Calculated properties

single Co adatom on the Cu(111) surface whose outermost layer is one-quarter Pd by GGA-PBEsol (remark: the same calculation in r2SCAN+rVV10 missed its lab check on metal adatoms; the added element's arrangement is assumed) → adatom binding energy relative to the free atom (negative = bound) -3.305 eV
one adsorbed Cr atom on an Os(0001) substrate by GGA-PBEsol (remark: the same calculation in r2SCAN+rVV10 missed its lab check on metal adatoms; functionals disagree on its spin) → adatom binding energy relative to the free atom (negative = bound) -3.950 eV
isolated H adatom on an h-BN monolayer by GGA-PBEsol (remark: not checked against measurements) → adatom binding energy relative to the free atom (negative = bound) -0.121 eV
one adsorbed P atom on an Mg(0001) substrate by RPBE (remark: not checked against measurements) → adatom binding energy relative to the free atom (negative = bound) -3.539 eV
single S adatom on clean InP(110) by r²SCAN+rVV10 (remark: not checked against measurements; probably depends on the cell's size) → adatom binding energy relative to the free atom (negative = bound) -3.259 eV
single Mo adatom on the Al(111) surface whose outermost layer is one-quarter Ru by r²SCAN+rVV10 (remark: this method missed its lab check on metal adatoms; the adatom is metastable, as it's lower once it enters or rearranges the surface; the adatom is partly embedded, or the surface buckles under it; functionals disagree on its spin; the added element's arrangement is assumed) → adatom binding energy relative to the free atom (negative = bound) -3.975 eV
single cobalt adatom on silver (111) subjected to 3% in-plane biaxial compression by r²SCAN+rVV10 (remark: this method missed its lab check on metal adatoms) → adatom binding energy relative to the free atom (negative = bound) -2.464 eV
one adsorbed Sn atom on an Pt(111) substrate by r²SCAN+rVV10 (remark: this method missed its lab check on metal adatoms; the program warned about an electronic state) → adatom binding energy relative to the free atom (negative = bound) -5.444 eV